Calculated properties

Formula; Symmetry; System; Method; Remark; Result
α-Sr2VO4(0 0 1) surface; I4/mmm; 6.3 Å thin film; GGA-PBEsol; -; "D(E) averaged from about 0.2 eV below to about 0.2 eV above EF 0.391 states/eV per atom; spin polarization near EF 83.50 %; largest local magnetic moment (spin contribution) 0.683 Bohr magnetons"
inverse perovskite Sc3AlN; -; neutral N vacancy (V_{N}), supercell of 40 atoms; GGA-PBE; -; D(E) averaged from about 0.4 eV below to about 0.4 eV above EF 0.528 states/eV per atom
silicon dioxide; I4/mcm; Sb on the Si site (Sb_{Si}), sublattice concentration 1/8; PBE+D3; -; "net μ_spin per cell 1 Bohr magnetons; largest local magnetic moment (spin contribution) 0.470 Bohr magnetons"
MoSi; P213; (001) surface, 4.8 Å film; DFT-LDA; -; D(E) averaged from about 0.2 eV below to about 0.2 eV above EF 0.683 states/eV per atom
Al5BN4P2; P3m1; neutral B self-interstitial (B_{i}), supercell of 36 atoms; revTPSS; -; D(E) averaged from about 0.4 eV below to about 0.4 eV above EF 0.100 states/eV per atom
rubidium strontium zinc fluoride (Rb2SrZnF6); P4/mmm; -; GGA-PBEsol; -; computed band gap 4.48 eV
zinc indium aluminum oxide (ZnInAlO4); R3m; (11-20) facet, 6.6 Å thin film; GGA-PBE; -; EA 4.49 eV
Ba-Zn compound BaZn2; Imma; -; PET-OMat-S (machine-learned potential); -; formation energy from the elements -0.20 eV/atom
InGa2PAs2; P3m1; -; HSE; -; "computed widest DOS gap near the Fermi level EF 0.922 eV; computed HOMO-LUMO energy gap ΔEHL 0.922 eV"
Li6GeMoO8; P2; F on the O site (F_{O}) (next to 5 Li and 1 Mo), with 12.5% fluorine; GGA-PBE; -; "lattice parameter along the a axis 5.121 Å; cell parameter along the b axis 5.976 Å; cell parameter along the c axis 5.127 Å; mean dopant-site bond length (CN = 6) 2.138 Å; change in cell volume per atom 0.998 %"
FeTeS; P21/c; (010) surface, 8.9 Å film; DFT-LDA; doubtful; vacuum work function 4.89 eV
diamond-cubic germanium(1 1 0) surface; Fd-3m; film thickness: 8.0 Å, termination: H; GGA-PBE; -; ionization potential (IP) 4.43 eV